Calculated properties

At the hybrid DFT (HSE06) level, KBaLaTi2ReO9 (P3m1) shows a largest atomic moment of 1.30 μB, a magnetisation of 0.00 T and a lead of parallel spins over the best other order of -98 meV per magnetic atom. According to DFT (PBEsol), Be3 Fe4 Si1 (I4/mcm, #140) has a largest atomic moment of 1.40 μB, a magnetisation of 0.82 T, a size of the spin polarisation at Fermi level of 25 % and a lead of parallel spins over the best other order of 15 meV per magnetic atom. According to DFT (r2SCAN), Fe3 Mo4 Si5 (Amm2, #38) has a largest atomic moment of 1.55 μB, a magnetisation of 0.00 T, a size of the spin polarisation at Fermi level of 0.00 % and a lead of parallel spins over the best other order of -11 meV per magnetic atom. According to DFT (r2SCAN), Hf2 N4 V1 (P4/nmm, #129) has a largest atomic moment of 0.48 μB, a magnetisation of 0.00 T, a size of the spin polarisation at Fermi level of 0.00 % and a lead of parallel spins over the best other order of -59 meV per magnetic atom. According to DFT (r2SCAN), Cu1 F2 Hf1 (P2/c, #13) (remark: the magnetic order is undecided) has a largest atomic moment of 0.21 μB, a magnetisation of 0.00 T, a size of the spin polarisation at Fermi level of 0.00 % and a lead of parallel spins over the best other order of -1 meV per magnetic atom. According to r2SCAN+rVV10, Te3 Y1 Zr2 (Cm, #8) (remark: the magnetic order is undecided) has a largest atomic moment of 0.20 μB, a magnetisation of 0.06 T, a size of the spin polarisation at Fermi level of 41 % and a lead of parallel spins over the best other order of 1 meV per magnetic atom. At the DFT (r2SCAN) level, Ga1 O4 Zr1 (P2₁/c, #14) shows a largest atomic moment of 0.56 μB, a magnetisation of 0.00 T and a lead of parallel spins over the best other order of -4 meV per magnetic atom. According to r2SCAN+U, Li2FeF4 (I4/m) has a largest atomic moment of 3.45 μB, a magnetisation of 0.00 T and a lead of parallel spins over the best other order of -1 meV per magnetic atom. At the r2SCAN+rVV10 level, Gd2 O5 Ru1 (P2₁/c, #14) (remark: the magnetic order is undecided) shows a largest atomic moment of 6.83 μB, a magnetisation of 0.24 T, a size of the spin polarisation at Fermi level of 100 % and a lead of parallel spins over the best other order of -4 meV per magnetic atom. At the r2SCAN+U level, Nb1 O5 Ti2 (Cc, #9) shows a largest atomic moment of 0.65 μB, a magnetisation of 0.09 T and a lead of parallel spins over the best other order of -4 meV per magnetic atom. According to DFT (r2SCAN), Ge1 Mn1 N5 Si2 (Cm, #8) has a largest atomic moment of 3.14 μB, a magnetisation of 0.00 T and a lead of parallel spins over the best other order of -91 meV per magnetic atom. According to DFT (r2SCAN), Na1 O6 Ru1 Sr1 Ti1 (F4̄3m, #216) has a largest atomic moment of 1.40 μB, a magnetisation of 0.00 T, a size of the spin polarisation at Fermi level of 0.00 % and a lead of parallel spins over the best other order of -151.6 meV per magnetic atom. According to r2SCAN+U, RbCuCoO2 (Pbcn) has a largest atomic moment of 2.46 μB, a magnetisation of 0.00 T and a lead of parallel spins over the best other order of -26 meV per magnetic atom. At the r2SCAN+U level, Ba3LaMo3O12 (P-1) shows a largest atomic moment of 1.60 μB and a lead of parallel spins over the best other order of -28 meV per magnetic atom. According to hybrid DFT (HSE06), Ni2InAlO5 (P21) (remark: the magnetic order is undecided) has a largest atomic moment of 1.73 μB, a magnetisation of 0.06 T and a lead of parallel spins over the best other order of -48 meV per magnetic atom. According to DFT (r2SCAN), Ge1 Y4 (Pbcm, #57) has a largest atomic moment of 0.44 μB, a magnetisation of 0.15 T and a size of the spin polarisation at Fermi level of 81 %.